Simulation summary

amorphous SiO2 with 4.1 F per nm², reaction F* + HfCl4 → Cl* + HfFCl3, 1.45 nm² cell, gas at 10 Pa; transition-state theory on ωB97M-V//r2SCAN+rVV10 (remark: r2SCAN+rVV10 missed its lab check on sticking probabilities; an unconfirmed saddle; one patch of a glass that a learned potential made; the slab has a lower form; with estimated vibrations); Arrhenius activation energy E_a with the adsorbed state as initial state, T = 250 °C 0.97 eV; log10 of the rate constant from the adsorbed state in s⁻¹ at 250 °C 2.9; log k_b (base 10, backward reaction, s⁻¹) at 250 °C 8.2; log10 of the reactive uptake coefficient at 250 °C -8.2